Formula, System, Method, Remark, Result
gas-phase reaction BH2N(C(CH3)(NCH3))(CH3) → CH3NC(CH3)NCH2 + BH3, -, PBE0-D3(BJ), not checked against measurements, ΔH_rxn at 298 K 294.2 kJ/mol; entropy change of the reaction at 298 K and 1 bar 151 J/(mol K)
"Cu₂O(100) with bridging OH at an areal density of 5.6/nm², standing in for copper's native oxide", "inhibitor layer of (dimethylamino)trimethylsilane (bound by SiMe3(NMe2) + H* → SiC3H9* + C2H7N), 1.43 nm² surface unit cell", r2SCAN+rVV10, this method missed its lab check on layers' densities and losses, "areal density at saturation (limit: no sites left, or further molecules bound more than 0.5 eV less strongly than the first) 2.8 molecules per nm²"
am-In₂O₃, "O atom (bonded to 4 In; 2.35 Å from the defect) at an O vacancy (charge +2; the missing O was bonded to 3 In; nearest metals In at 2.2 Å, In at 2.6 Å, In at 2.7 Å, In at 3.4 Å and In at 3.7 Å)", HSE06 on r2SCAN geometries, such values missed their lab check; a learned potential made the glass; includes a lasting rearrangement of the glass, ¹⁷O quadrupole coupling C_Q (eQV_zz/h) 4.09 MHz
zincblende silicon carbide, "O(C) center, 3C, charge state +1, S = 1/2, approximately T_d symmetry", r2SCAN on HSE06 geometries, the cell is far too small for this state, total carbon spin population 0.21 electrons; total oxygen spin population 0.02 electrons; total silicon spin population 0.77 electrons
gaseous AlMeBr⁻, "singlet, anion of: bromo(methyl)aluminium", ωB97X-D3(BJ), -, vibrational zero-point energy 0.953 eV; lowest harmonic vibrational frequency 108 cm⁻¹; highest harmonic frequency 3076 cm⁻¹
clean Cu(100), "ordered monolayer of the sulfonic acid C18H38O3S (R-SO3H → RSO3* + ½ H2, R = octadecyl), grafting density 5.26 molecules/nm², 2 per simulation cell", rev-vdW-DF2, this kind of calculation missed its lab check; such changes were mostly too negative, Φ_coated − Φ_uncoated -0.62 eV
Nb on W's site beside an adatom of H in free-standing monolayer 2H-WS2, -, DFT-HSE06, the same atoms are lower as another defect; not checked against measurements, "formation energy when neutral (from bcc Nb, H2 gas and bcc W) -0.42 eV"
gas-phase dissociation SiCpMe2 → SiCpMe + CH3, -, PBE0-D3(BJ)//ωB97X-D3(BJ), not checked against measurements, 0 K bond dissociation energy 2.19 eV